| Formula | Space group | Functional | Volume [Å³ per atom] |
|---|---|---|---|
| AgRb₃I₂ | Immm | DFT (PBEsol) | 47.8 |